According to optB88-vdW, orthorhombic Pt7Si4 [No. 44] (at 4 GPa) has a volume per atom of 15.0 Å^3/atom.

At the PET-OMat-S (machine-learned potential) level, cubic TiNi2Al [No. 225] shows a volume per atom of 12.7 Å^3/atom.

According to PBEsol, orthorhombic AuAlZr2O6 [No. 25] (at 5 GPa) has a volume per atom of 12.7 Å^3/atom.

At the PW91 level, cubic Laves phase SrIr2 (-1% biaxial strain in the (001) plane) shows a volume per atom of 19.3 Å^3/atom.

According to PBEsol, LuYCu6 [R-3m] has a volume per atom of 16.1 Å^3/atom.

According to PET-OMat-S (machine-learned potential), tetragonal Ba2F2ClI [No. 99] (-1% uniaxial strain along [110]) has a volume per atom of 28.5 Å^3/atom.

At the MACE-MPA-0 (machine-learned potential) level, hexagonal AuAgIn [No. 194] shows a volume per atom of 19.7 Å^3/atom.

According to r2SCAN+rVV10, Sn2GeSiO8 [P2] has a volume per atom of 10.0 Å^3/atom.